{"formula": "Y2Sc4InN7", "sg": "R-3m", "case": "Cd substituting for Sc (site 2 of 2), 1 in 12", "xc": "r²SCAN+D3(BJ)-ATM", "remark": "doubtful", "total magnetic moment per cell [μB]": 0.371, "max. atomic spin moment ms [μB]": 0.037}
{"formula": "AlGa3N4", "sg": "P3m1", "case": "substitutional C impurity at the N site (CN) (site 8 of 8), x_C = 12.5%", "xc": "r²SCAN", "remark": "doubtful", "total magnetic moment per cell [μB]": 0.281, "max. atomic spin moment ms [μB]": 0.142}